A surface Hf atom (bonded to 7 O, and to F of the adsorbate; 2.4 Å below the adsorbate-free surface's top heavy atom) beside reacted F2 (split into 2 × F (on Hf)) on hydroxylated m-HfO2(-111) surface with terminal OH, bridging OH and H2O coverages of 2.3, 2.3 and 2.3 nm⁻² (adsorption density 0.76 nm⁻²) was studied in r2SCAN on r2SCAN+rVV10 geometries (remark: other products may be lower), where its Bader charge of Hf (ground state) equals 2.67 e and its Bader charge of Hf (with the core hole, counting its charge) equals 2.81 e.